Compound; Space group; Case; Theory; Remark; Result
gallium nitride; -; nearest-neighbor Si_{Ga}–H_{i} pair, spin state with total moment 1 μB for defect charge +1 and 0 μB for defect charge 0; r2SCAN; "one charge is never the lowest (negative U); the pair isn't bound at some charges; such values missed their lab check"; "Franck–Condon relaxation energy in charge state +1 after a vertical transition from charge state 0 0.92 eV; Huang-Rhys parameter for charge state +1, from the relaxed geometry of charge state 0 19; effective phonon energy at charge +1, +1/0 configuration coordinate 45 meV; Franck–Condon relaxation energy in charge state 0 after a vertical transition from charge state +1 1.15 eV; Huang-Rhys parameter for charge state 0, from the relaxed geometry of charge state +1 18; effective phonon energy at charge 0, +1/0 configuration coordinate 61 meV"
4H-silicon carbide; -; nearest-neighbor Cl_{C}–H_{i} pair, at a hexagonal (h) C lattice site, total spin moment 0 μB in the 0 charge state and 1 μB in the -1 charge state; r2SCAN; "a lower electronic state was found; depends on the cell's size; such values missed their lab check"; "Franck–Condon relaxation energy in charge state 0 after a vertical transition from charge state -1 0.54 eV; Huang-Rhys parameter for charge state 0, from the relaxed geometry of charge state -1 9.9; effective phonon energy at charge 0, 0/-1 configuration coordinate 50 meV; Franck–Condon relaxation energy in charge state -1 after a vertical transition from charge state 0 0.47 eV; Huang-Rhys parameter for charge state -1, from the relaxed geometry of charge state 0 9.0; effective phonon energy at charge -1, 0/-1 configuration coordinate 46 meV"
argutite (germanium dioxide); -; Ni_{Ge} defect, spin state with total moment 1 μB for defect charge -1 and 2 μB for defect charge -2; DD-r2SCAN; "a lower electronic state was found; such values missed their lab check"; "Franck–Condon relaxation energy in charge state -1 after a vertical transition from charge state -2 1.06 eV; Huang-Rhys parameter for charge state -1, from the relaxed geometry of charge state -2 14; effective phonon energy at charge -1, -1/-2 configuration coordinate 68 meV; Franck–Condon relaxation energy in charge state -2 after a vertical transition from charge state -1 1.15 eV; Huang-Rhys parameter for charge state -2, from the relaxed geometry of charge state -1 16; effective phonon energy at charge -2, -1/-2 configuration coordinate 67 meV"
alpha-alumina; R-3c; Al_{i} defect, spin magnetic moments of 1 and 0 μB in charge states 0 and -1, respectively, metastable in charge state -1; HSE06; "a lower electronic state was found; such values missed their lab check"; "Franck–Condon relaxation energy in charge state 0 after a vertical transition from charge state -1 1.47 eV; Huang-Rhys parameter for charge state 0, from the relaxed geometry of charge state -1 28; effective phonon energy at charge 0, 0/-1 configuration coordinate 44 meV; Franck–Condon relaxation energy in charge state -1 after a vertical transition from charge state 0 1.48 eV; Huang-Rhys parameter for charge state -1, from the relaxed geometry of charge state 0 27; effective phonon energy at charge -1, 0/-1 configuration coordinate 48 meV"
monoclinic hafnium oxide; -; nearest-neighbor N_{O}–V_{O} pair, 4-fold Hf-coordinated O site (mean distance 2.20 Å) and 3-fold Hf-coordinated O site (mean distance 2.08 Å), total magnetic moment 1 μB for q = 0 and 0 μB for q = -1, metastable configuration for q = -1; HISS; such values missed their lab check; "Franck–Condon relaxation energy in charge state 0 after a vertical transition from charge state -1 1.10 eV; Huang-Rhys parameter for charge state 0, from the relaxed geometry of charge state -1 36; effective phonon energy at charge 0, 0/-1 configuration coordinate 25 meV; Franck–Condon relaxation energy in charge state -1 after a vertical transition from charge state 0 1.03 eV; Huang-Rhys parameter for charge state -1, from the relaxed geometry of charge state 0 34; effective phonon energy at charge -1, 0/-1 configuration coordinate 24 meV"
beta-silicon nitride; -; C_{Si} defect, spin state with total moment 1 μB for defect charge +1 and 0 μB for defect charge 0; DD-r2SCAN; "from an extrapolated curve; such values missed their lab check"; Franck–Condon relaxation energy in charge state +1 after a vertical transition from charge state 0 1.45 eV
ordered Hf0.5Zr0.5O2; Pc; nearest-neighbor Si_{Hf}–V_{O} pair, O site, 2 Hf + 1 Zr neighbours at a mean 2.11 Å, net moment 0 μB at charge 0 and 1 μB at charge -1, metastable form at charge -1; r2SCAN; "it has rearranged away from the named sites; from an extrapolated curve; such values missed their lab check"; "Franck–Condon relaxation energy in charge state -1 after a vertical transition from charge state 0 0.73 eV; Huang-Rhys parameter for charge state -1, from the relaxed geometry of charge state 0 18"
rutile TiO2; P42/mnm; Ir on Ti's site, net spin 2 μB at charge +3 and 3 μB at charge +2; HISS; "the spin is unsure; depends on the cell's size; such values missed their lab check"; "Franck–Condon relaxation energy in charge state +3 after a vertical transition from charge state +2 0.85 eV; Huang-Rhys parameter for charge state +3, from the relaxed geometry of charge state +2 21; effective phonon energy at charge +3, +3/+2 configuration coordinate 32 meV; Franck–Condon relaxation energy in charge state +2 after a vertical transition from charge state +3 0.93 eV; Huang-Rhys parameter for charge state +2, from the relaxed geometry of charge state +3 23; effective phonon energy at charge +2, +3/+2 configuration coordinate 34 meV"
c-indium oxide; -; nearest-neighbor Ti_{In}–V_{In} pair, 6-fold O-coordinated In site (mean distance 2.18 Å) and 6-fold O-coordinated In site (mean distance 2.19 Å), total magnetic moment 1 μB for q = -1 and 0 μB for q = -2, metastable configuration for q = -1; r2SCAN; "one charge is never the lowest (negative U); such values missed their lab check"; "Franck–Condon relaxation energy in charge state -1 after a vertical transition from charge state -2 0.41 eV; Huang-Rhys parameter for charge state -1, from the relaxed geometry of charge state -2 12; effective phonon energy at charge -1, -1/-2 configuration coordinate 22 meV; Franck–Condon relaxation energy in charge state -2 after a vertical transition from charge state -1 0.81 eV; Huang-Rhys parameter for charge state -2, from the relaxed geometry of charge state -1 22; effective phonon energy at charge -2, -1/-2 configuration coordinate 31 meV"
monoclinic zirconia; P21/c; Mg_{Zr} defect, spin state with total moment 1 μB for defect charge -1 and 0 μB for defect charge -2; HISS; "one charge is never the lowest (negative U); such values missed their lab check"; "Franck–Condon relaxation energy in charge state -1 after a vertical transition from charge state -2 1.51 eV; Huang-Rhys parameter for charge state -1, from the relaxed geometry of charge state -2 35; effective phonon energy at charge -1, -1/-2 configuration coordinate 39 meV; Franck–Condon relaxation energy in charge state -2 after a vertical transition from charge state -1 1.58 eV; Huang-Rhys parameter for charge state -2, from the relaxed geometry of charge state -1 34; effective phonon energy at charge -2, -1/-2 configuration coordinate 43 meV"
tetragonal SrTiO3; I4/mcm; W on Ti's site, net spin 0 μB at charge +2 and 1 μB at charge +1; DD-r2SCAN; "depends on the cell's size; may include a distortion of the host itself; from an extrapolated curve; such values missed their lab check"; "Franck–Condon relaxation energy in charge state +1 after a vertical transition from charge state +2 0.57 eV; Huang-Rhys parameter for charge state +1, from the relaxed geometry of charge state +2 13"